reaction Ru(dmbd)(CO)3* + O* → Ru(dmbd)(CO)2* + CO2* on Ru(10-15) precovered with 5.9 O per nm², 1.69 nm² cell, dmbd: 2,3-dimethylbutadiene
functional: optB88-vdW//rev-vdW-DF2
remark: the same calculation in rev-vdW-DF2 missed its lab check on clean surfaces' barriers; the layer rearranges into a higher form than its reference, and a lower one may exist; the search may have missed a lower arrangement of the layer
energy barrier measured from the isolated adsorbed reactants: 1.13 eV

amorphous mixed oxide of indium, gallium and zinc in the atomic proportions 2:1:1, O atom (of a hydroxyl; neighbours Zn at 2.04 Å (which has 4 O), In at 2.19 Å (5 O), In at 2.48 Å (6 O); H at 0.981 Å; 0.98 Å from the defect) at interstitial H (charge -1; as a hydroxyl; nearest metals Zn at 2.6 Å, In at 2.7 Å, In at 3.0 Å, In at 3.1 Å and In at 3.1 Å)
functional: HSE06 on r2SCAN geometries
remark: such values missed their lab check; a learned potential made the glass; metals trap two of the electrons, and in HSE06 such forms are almost never as stable as charge +1; includes a lasting rearrangement of the glass
¹⁷O quadrupolar coupling constant C_Q: -5.44 MHz
η (EFG): 0.37

bare GaN(10-10), F atom (bonded to Ga of the surface; F-surface Ga 1.74 Å) of reacted NF3 (split into N2 (with N from the slab, on Ga) and 3 × F (on Ga)), coverage 1.01 per nm²
functional: HSE06 ΔSCF on r2SCAN+rVV10 geometries
remark: not checked against measurements; other products may be lower
F 1s core-electron binding energy shift (ΔCEBE) relative to F bound to N in an isolated NF₃ molecule: -5.90 eV

HfZrO4 (space group Pc), La on Zr's site next to interstitial H, polar orthorhombic phase, Hf and Zr in alternate (001) planes, charge -1, spin 1/2, about C1 symmetry, nucleus: Zr with 7 O at 2.12 to 2.38 Å and 1 H at 2.43 Å, with the most spin
functional: r2SCAN on HSE06 geometries
remark: this charge is never the stable one
∫(ρ↑ − ρ↓) dV over the atom's Voronoi cell: 0.398 electrons

first transition state in the aqueous oxidation of the Si-H bond of Si(CH3)3-H (a cluster model of hydrogen-rich SiC or SiCO) by HO2⁻, 3 further explicit waters, etchant at 1 mol/L, multistep oxidation; at this point: Si-O forms and H transfer
functional: B3LYP-D4/C-PCM
length of the Si–H bond to the leaving group: 1.565 angstrom
magnitude of the imaginary vibrational frequency: 169 cm-1
internuclear distance of the nascent Si–O bond: 2.363 angstrom
∠(forming bond, bond to LG): 173 °

CH₃CH₂CH₂CH(ads) → CH₃CH₂CH₂C(ads) + H(ads) on the Ir(100) surface
functional: r2SCAN+rVV10//rev-vdW-DF2
remark: the same calculation in rev-vdW-DF2 missed its lab check
activation energy (E_a) relative to the adsorbed reactant state: 0.10 eV

SiH2I2 adsorbed on Si-terminated MnP-type RhSi(011) (axes b < a < c) precovered with 4.4 PF3 per nm², 1.58 nm² cell
functional: optB88-vdW//rev-vdW-DF2
remark: the same calculation in rev-vdW-DF2 missed its lab check on clean surfaces; an adsorbed state may be short-lived; it may split as it lands; it binds differently on the clean surface
weakening of adsorption relative to the clean surface (positive if weaker): 0.30 eV

monoclinic hafnia (space group P2₁/c, #14), Sc on the Hf site complexed with Ta on the Hf site, charge -1, spin 1/2, about C1 symmetry, nucleus: Ta with 7 O at 2.01 to 2.24 Å, part of the defect and with the most spin
functional: HSE
∫(ρ↑ − ρ↓) dV over the atom's Voronoi cell: 0.684 electrons
s-projected spin magnetization within the atom's PAW sphere: 0.080 electrons
N_p↑ − N_p↓ in the atom's PAW sphere: 0.001 electrons
d contribution to the site's PAW-sphere spin magnetisation: 0.679 electrons
f-orbital spin population in the atom's PAW sphere: 0.001 electrons